Simulation summary

InTaF3 [Cmcm]
functional: r2SCAN meta-GGA
V/N: 18.2 Å3/atom